Calculated properties

| Formula | Case | Method | Remark | Quadrupole coupling C_Q of ¹⁷O [MHz] | Field-gradient asymmetry η |
|---|---|---|---|---|---|
| amorphous InGaZnO4 quenched at 270 K/ps | O atom (bonded to 1 In, 1 Ga and 2 Zn; 3.72 Å from the defect) at interstitial H (charge +1; as a hydroxyl; nearest metals Zn at 2.4 Å, Zn at 2.5 Å, Zn at 2.6 Å, Ga at 2.6 Å and In at 2.6 Å) | DFT (r2SCAN) | such values missed their lab check; a learned potential made the glass | 2.84 | 0.42 |